{"compound": "a-InGaZnO (In:Ga:Zn = 1:3:2)", "system": "Zn atom (bonded to 5 O; 3.87 Å from the defect) at an O vacancy (charge +2; the missing O was bonded to 1 In, 1 Ga and 1 Zn; nearest metals Zn at 1.7 Å, Ga at 2.0 Å, In at 2.3 Å, Ga at 2.6 Å and Ga at 2.8 Å)", "method": "r2SCAN", "remark": "not checked against measurements; a learned potential made the glass; without the cell's charged background, about 0.2 eV higher per unit of positive charge; with the core hole its sign may differ", "initial-state contribution to the Zn 1s binding energy shift from the average over Zn atoms in the defect-free film [eV]": 0.24, "initial-state Zn 1s core-level binding energy shift relative to the same atom in the defect-free structure [eV]": 0.10}
{"compound": "InGaZnO4 in the amorphous phase", "system": "Zn atom (bonded to 4 O; to 5 O without the defect; 2.58 Å from the defect) at an O vacancy (charge +2; the missing O was bonded to 2 Ga and 1 Zn; nearest metals Ga at 2.3 Å, Zn at 2.6 Å, Ga at 3.0 Å, Ga at 3.4 Å and Zn at 3.4 Å)", "method": "r2SCAN", "remark": "not checked against measurements; a learned potential made the glass; without the cell's charged background, about 0.2 eV higher per unit of positive charge; with the core hole its sign may differ", "initial-state contribution to the Zn 1s binding energy shift from the average over Zn atoms in the defect-free film [eV]": 0.47, "initial-state Zn 1s core-level binding energy shift relative to the same atom in the defect-free structure [eV]": 0.42}
{"compound": "a-InZnO (In:Zn = 2:1)", "system": "Zn atom (bonded to 5 O; 3.29 Å from the defect) at an O vacancy holding one H (charge +1; as H on metal; the missing O was bonded to 2 In and 2 Zn; nearest metals In at 2.1 Å, Zn at 2.2 Å, Zn at 2.6 Å, In at 2.6 Å and Zn at 3.3 Å)", "method": "r2SCAN", "remark": "not checked against measurements; a learned potential made the glass; without the cell's charged background, about 0.2 eV higher per unit of positive charge; with the core hole its sign may differ", "initial-state contribution to the Zn 1s binding energy shift from the average over Zn atoms in the defect-free film [eV]": -0.41, "initial-state Zn 1s core-level binding energy shift relative to the same atom in the defect-free structure [eV]": 0.06}
{"compound": "a-InGaZnO (In:Ga:Zn = 2:2:1)", "system": "Zn atom (bonded to 4 O; 2.75 Å from the defect) at interstitial H (charge -1; as a hydroxyl; nearest metals Zn at 2.5 Å, In at 2.7 Å, Zn at 2.7 Å, In at 3.0 Å and Ga at 3.1 Å)", "method": "r2SCAN", "remark": "not checked against measurements; a learned potential made the glass; metals trap two of the electrons, and in HSE06 such forms are almost never as stable as charge +1; without the cell's charged background, about 0.2 eV higher per unit of positive charge; with the core hole its sign may differ", "initial-state contribution to the Zn 1s binding energy shift from the average over Zn atoms in the defect-free film [eV]": -0.58, "initial-state Zn 1s core-level binding energy shift relative to the same atom in the defect-free structure [eV]": -0.06}
{"compound": "a-InZnO (In:Zn = 1:3)", "system": "Zn atom (bonded to 4 O; 3.81 Å from the defect) at an O vacancy holding two H (charge 0; as two H on metals; the missing O was bonded to 2 In and 2 Zn; nearest metals Zn at 1.9 Å, Zn at 2.3 Å, In at 2.4 Å, In at 2.6 Å and Zn at 2.7 Å)", "method": "r2SCAN", "remark": "not checked against measurements; a learned potential made the glass; includes a lasting rearrangement of the glass; with the core hole its sign may differ", "initial-state contribution to the Zn 1s binding energy shift from the average over Zn atoms in the defect-free film [eV]": 0.31, "initial-state Zn 1s core-level binding energy shift relative to the same atom in the defect-free structure [eV]": 0.08}
{"compound": "amorphous In-Ga-Zn oxide (In:Ga:Zn = 3:1:2)", "system": "Zn atom (bonded to 5 O; 2.27 Å from the defect) at interstitial H (charge -1; as a hydroxyl; nearest metals Zn at 2.3 Å, In at 2.4 Å, In at 2.7 Å, In at 2.8 Å and In at 3.0 Å)", "method": "r2SCAN", "remark": "not checked against measurements; a learned potential made the glass; metals trap two of the electrons, and in HSE06 such forms are almost never as stable as charge +1; includes a lasting rearrangement of the glass; without the cell's charged background, about 0.2 eV higher per unit of positive charge; with the core hole its sign may differ", "initial-state contribution to the Zn 1s binding energy shift from the average over Zn atoms in the defect-free film [eV]": -0.10, "initial-state Zn 1s core-level binding energy shift relative to the same atom in the defect-free structure [eV]": 0.34}
{"compound": "a-InGaZnO (In:Ga:Zn = 2:1:1)", "system": "Zn atom (bonded to 3 O; 3.93 Å from the defect) at interstitial H (charge +1; as a hydroxyl; nearest metals Zn at 2.4 Å, Ga at 2.5 Å, In at 2.6 Å, In at 2.7 Å and In at 2.7 Å)", "method": "r2SCAN", "remark": "not checked against measurements; a learned potential made the glass; without the cell's charged background, about 0.2 eV higher per unit of positive charge; with the core hole its sign may differ", "initial-state contribution to the Zn 1s binding energy shift from the average over Zn atoms in the defect-free film [eV]": 0.53, "initial-state Zn 1s core-level binding energy shift relative to the same atom in the defect-free structure [eV]": 0.03}
{"compound": "amorphous In-Ga-Zn oxide (In:Ga:Zn = 1:3:6)", "system": "Zn atom (bonded to 4 O; 2.56 Å from the defect) at an O vacancy (charge 0; the missing O was bonded to 1 Ga and 2 Zn; nearest metals Ga at 1.5 Å, Zn at 1.6 Å, Zn at 2.6 Å, Ga at 2.9 Å and Zn at 3.7 Å)", "method": "r2SCAN", "remark": "not checked against measurements; a learned potential made the glass; includes a lasting rearrangement of the glass; with the core hole its sign may differ", "initial-state contribution to the Zn 1s binding energy shift from the average over Zn atoms in the defect-free film [eV]": 0.43, "initial-state Zn 1s core-level binding energy shift relative to the same atom in the defect-free structure [eV]": 0.44}
{"compound": "a-GaZnO (Ga:Zn = 1:5)", "system": "Zn atom (bonded to 4 O; 3.42 Å from the defect) at an O vacancy holding two H (charge 0; as two H on metals; the missing O was bonded to 4 Zn; nearest metals Zn at 1.7 Å, Zn at 1.8 Å, Zn at 2.8 Å, Zn at 2.9 Å and Zn at 3.7 Å)", "method": "r2SCAN", "remark": "not checked against measurements; a learned potential made the glass; with the core hole its sign may differ", "initial-state contribution to the Zn 1s binding energy shift from the average over Zn atoms in the defect-free film [eV]": -0.24, "initial-state Zn 1s core-level binding energy shift relative to the same atom in the defect-free structure [eV]": -0.04}
{"compound": "amorphous In-Ga-Zn oxide (In:Ga:Zn = 2:1:3)", "system": "Zn atom (bonded to 4 O; 3.06 Å from the defect) at interstitial H (charge -1; as a hydroxyl; nearest metals Zn at 2.4 Å, Zn at 2.5 Å, In at 2.6 Å, In at 2.6 Å and In at 2.7 Å)", "method": "r2SCAN", "remark": "not checked against measurements; a learned potential made the glass; metals trap two of the electrons, and in HSE06 such forms are almost never as stable as charge +1; includes a lasting rearrangement of the glass; without the cell's charged background, about 0.2 eV higher per unit of positive charge; with the core hole its sign may differ", "initial-state contribution to the Zn 1s binding energy shift from the average over Zn atoms in the defect-free film [eV]": -0.24, "initial-state Zn 1s core-level binding energy shift relative to the same atom in the defect-free structure [eV]": -0.16}
{"compound": "amorphous In-Zn oxide (In:Zn = 1:2)", "system": "Zn atom (bonded to 4 O; 3.85 Å from the defect) at an O vacancy (charge 0; the missing O was bonded to 1 In and 3 Zn; nearest metals In at 1.3 Å, Zn at 1.7 Å, Zn at 2.4 Å, Zn at 2.6 Å and Zn at 3.5 Å)", "method": "r2SCAN", "remark": "not checked against measurements; a learned potential made the glass; with the core hole its sign may differ", "initial-state contribution to the Zn 1s binding energy shift from the average over Zn atoms in the defect-free film [eV]": -0.34, "initial-state Zn 1s core-level binding energy shift relative to the same atom in the defect-free structure [eV]": -0.13}
{"compound": "a-InGaZnO (In:Ga:Zn = 4:2:3)", "system": "Zn atom (bonded to 4 O; to 5 O without the defect; 2.32 Å from the defect) at an O vacancy (charge +2; the missing O was bonded to 2 In, 1 Ga and 1 Zn; nearest metals In at 2.0 Å, Zn at 2.3 Å, Ga at 2.3 Å, In at 2.7 Å and In at 3.4 Å)", "method": "r2SCAN", "remark": "not checked against measurements; a learned potential made the glass; the structure isn't a minimum in HSE06; without the cell's charged background, about 0.2 eV higher per unit of positive charge; with the core hole its sign may differ", "initial-state contribution to the Zn 1s binding energy shift from the average over Zn atoms in the defect-free film [eV]": 0.45, "initial-state Zn 1s core-level binding energy shift relative to the same atom in the defect-free structure [eV]": 0.44}
{"compound": "a-InGaZnO (In:Ga:Zn = 1:1:4)", "system": "Zn atom (neighbours O at 1.91, 1.91 and 1.99 Å; nearest metal Zn at 2.91 Å; 3.92 Å from the defect) at an O vacancy (charge +2; the missing O was bonded to 2 In, 1 Ga and 1 Zn; nearest metals In at 1.9 Å, Zn at 2.0 Å, Ga at 2.4 Å, In at 2.6 Å and Zn at 3.2 Å)", "method": "r2SCAN", "remark": "not checked against measurements; a learned potential made the glass; without the cell's charged background, about 0.2 eV higher per unit of positive charge; with the core hole its sign may differ", "initial-state contribution to the Zn 1s binding energy shift from the average over Zn atoms in the defect-free film [eV]": 0.77, "initial-state Zn 1s core-level binding energy shift relative to the same atom in the defect-free structure [eV]": 1.05}
{"compound": "a-GaZnO (Ga:Zn = 1:1)", "system": "Zn atom (bonded to 4 O; 3.74 Å from the defect) at an O vacancy holding one H (charge -1; as H on metal; the missing O was bonded to 2 Ga and 2 Zn; nearest metals Ga at 1.3 Å, Zn at 1.8 Å, Zn at 2.1 Å, Zn at 3.2 Å and Zn at 3.4 Å)", "method": "r2SCAN", "remark": "not checked against measurements; a learned potential made the glass; metals trap two of the electrons, and in HSE06 such forms are almost never as stable as charge +1; without the cell's charged background, about 0.2 eV higher per unit of positive charge; with the core hole its sign may differ", "initial-state contribution to the Zn 1s binding energy shift from the average over Zn atoms in the defect-free film [eV]": -0.06, "initial-state Zn 1s core-level binding energy shift relative to the same atom in the defect-free structure [eV]": -0.03}
{"compound": "a-InZnO (In:Zn = 1:5)", "system": "Zn atom (neighbours O at 1.97, 1.97, 1.99 and 2.02 Å; nearest metal Zn at 2.89 Å; 3.48 Å from the defect) at an O vacancy (charge +2; the missing O was bonded to 4 Zn; nearest metals Zn at 1.9 Å, Zn at 2.0 Å, Zn at 2.1 Å, Zn at 2.5 Å and Zn at 2.9 Å)", "method": "r2SCAN", "remark": "not checked against measurements; a learned potential made the glass; without the cell's charged background, about 0.2 eV higher per unit of positive charge; with the core hole its sign may differ", "initial-state contribution to the Zn 1s binding energy shift from the average over Zn atoms in the defect-free film [eV]": -0.07, "initial-state Zn 1s core-level binding energy shift relative to the same atom in the defect-free structure [eV]": -1.10}
{"compound": "a-InGaZnO (In:Ga:Zn = 5:1:3)", "system": "Zn atom (bonded to 4 O; 3.39 Å from the defect) at interstitial H (charge -1; as a hydroxyl; nearest metals Zn at 2.4 Å, Zn at 2.4 Å, In at 2.7 Å, In at 2.7 Å and Ga at 2.7 Å)", "method": "r2SCAN", "remark": "not checked against measurements; a learned potential made the glass; it may ionize in a larger cell; metals trap two of the electrons, and in HSE06 such forms are almost never as stable as charge +1; without the cell's charged background, about 0.2 eV higher per unit of positive charge; with the core hole its sign may differ", "initial-state contribution to the Zn 1s binding energy shift from the average over Zn atoms in the defect-free film [eV]": 0.37, "initial-state Zn 1s core-level binding energy shift relative to the same atom in the defect-free structure [eV]": 0.18}